According to transition-state theory on r²SCAN+rVV10, the reaction O-ZnCl* + H → O-Zn* + HCl (ligand's removal by a hydrogen atom; following O-H* + ZnCl2 → O-ZnCl* + HCl; the grafted Zn is bonded to one O and one OH of the surface) on α-cristobalite SiO2(101) with 4.9 single silanols per nm² (1.63 nm² cell) (remark: not checked against measurements) has a log10 of the gas-surface reaction rate in s⁻¹ per free site at a reactant gas pressure of 1 Torr and 100 °C of -0.2, a log10 of the gas-surface reaction rate in s⁻¹ per free site at a reactant gas pressure of 1 Torr and 200 °C of 1.0, a log10 of the gas-surface reaction rate in s⁻¹ per free site at a reactant gas pressure of 1 Torr and 300 °C of 1.8 and a log10 of the gas-surface reaction rate in s⁻¹ per free site at a reactant gas pressure of 1 Torr and 400 °C of 2.4.